At the GGA-PBEsol level, Nb2O5 (#59) (ε_[001] = +1%, uniaxial) shows a total energy per atom referenced to zero strain of 0.920 meV/atom and a tension-positive uniaxial stress of 2.012 GPa.

At the MS2 level, HfNbV2O8 (#12) (FM) (remark: doubtful: it includes the strain energy of another functional's geometry) shows a ΔHf of -2.91 eV/atom.

According to EAM (force field), TiCoNi2Al2 (Amm2) (remark: doubtful: it relaxed to a cell whose proportions differ from the given one's by over 8%) has a lowest q = 0 optical phonon frequency ν_opt (minus sign if imaginary) of 148.1 cm-1.

According to TPSS, Pb2FeBiO6 (#225) (remark: not the ground state; doubtful: the k-mesh, or the interpolation on it, may be too coarse) has a magnetization M of 0.29 μB/atom.

At the GGA-PBEsol level, Sr2HfZrN4 (#12) (ε_[100] = +1.5%, uniaxial) (remark: doubtful: the gap is so narrow that the bands may be crossed or inverted) shows a calculated bandgap energy of 0.13 eV.

At the HSE06@PBE level, GeSi2O6 (C222) shows a calculated bandgap energy of 6.40 eV.

According to MACE-MPA-0 (machine-learned potential), MgCoO2 (#31) (remark: not the ground state) has an average volume per atom of 12.7 Å^3/atom.

According to GFN1-xTB (tight binding), Ga2PAs (#156) (constrained to the In2PAs lattice) has an elastic constant C44 of 23.49 GPa, a Poisson's ratio (Hill) of 0.141, a longitudinal wave velocity of the polycrystalline aggregate of 4.093 km/s, a shear sound speed (polycrystalline) of 2.645 km/s and a Debye temperature ΘD from the average sound velocity of 287.2 K.

At the PET-MAD-S 1.6 (machine-learned potential) level, ZnHgTe2 (#156) (constrained to the CdHgTe2 lattice) shows a G_Hill of 16.77 GPa, an E_Hill of 40.97 GPa, an elastic constant C11 of 47.38 GPa, an elastic constant C12 of 15.32 GPa, an elastic constant C13 of 8.76 GPa and an elastic constant C33 of 60.35 GPa.

According to MACE-MPA-0 (machine-learned potential), MgIn2GeO6 (#123) has a lowest q = 0 optical phonon frequency ν_opt (minus sign if imaginary) of -198.7 cm-1.

At the PBE+U level, Li4Cr3ZnO8 (R-3m) shows a largest single-site spin moment (m_max) of 2.840 μB.

At the GFN1-xTB (tight binding) level, VMo3S6Se2 (#6) (remark: doubtful: it relaxed to a cell whose proportions differ from the given one's by over 8%) shows a density of states N(E) averaged over approximately EF ± 0.4 eV of 0.473 states/eV per atom, a G_Hill of 19.00 GPa, an E_Hill of 50.31 GPa and a Poisson's ratio (Hill) of 0.324.

At the GGA-PBEsol level, Pt2Mo-type VNi2 shows a density of states N(E) averaged over approximately EF ± 0.2 eV of 0.849 states/eV per atom and an average vF of 3.505 10⁵ m/s.

At the PET-OMat-S (machine-learned potential) level, Mo3Cr3Ge2 (R32) shows a bulk modulus K of 238 GPa.

According to GGA-PBEsol, Fe3PdNi2 (#12) has a d_min(Pd–first shell) of 2.566 Å and a largest Pd–ligand distance in the first coordination shell of 2.600 Å.

According to GGA-PBE, Ti4Al2CN (#164) (biaxial ε∥ = +2.25%, (0001) plane) has a density of states N(E) averaged over approximately EF ± 0.2 eV of 0.429 states/eV per atom, a total energy per atom referenced to zero strain of 11.36 meV/atom and a half-trace of the in-plane stress tensor (compression negative) of 6.240 GPa.

At the GW (G₀W₀@PBE) level, α-CsCl (#221) shows a calculated bandgap energy of 7.88 eV. In the lab, CsCl (Pm-3m) shows a band gap of 8.3 eV.

According to SevenNet-0 (machine-learned potential), CeO (#225) (biaxial ε∥ = -1%, (111) plane) has an average volume per atom of 15.3 Å^3/atom.

According to MEAM (force field), MnFe3 (#221) (biaxial ε∥ = +1.5%, (001) plane) has a lowest q = 0 optical phonon frequency ν_opt (minus sign if imaginary) of 126.9 cm-1.

At the r²SCAN level, TiWGe (#189) (under 6 GPa) shows a volume strain εV of -2.871 %.

According to GGA-PBE, Pt7NiGeSi7 (#6) (ε_[010] = +2.4%, uniaxial) has a lattice parameter a of 8.147 Å, a cell length b of 3.692 Å, a cell parameter along the c axis of 8.153 Å, a theoretical density of 11.49 g/cm^3, an average nearest-neighbor distance ⟨dNN⟩ of 2.413 Å and a d_min(Si–first shell) of 2.364 Å.

At the GGA-PBEsol level, InScF6 (#164) (constrained to the YScF6 lattice) shows a CBM effective mass of 0.58 m_e.

At the optB88-vdW level, CoPt3Si4 (#6) shows a density of states N(E) averaged over approximately EF ± 0.2 eV of 0.283 states/eV per atom.

According to LAK, Mn2ZrTiO6 (#146) (biaxial ε∥ = +1.5%, (0001) plane) has a magnetization M of 0.00 μB/atom.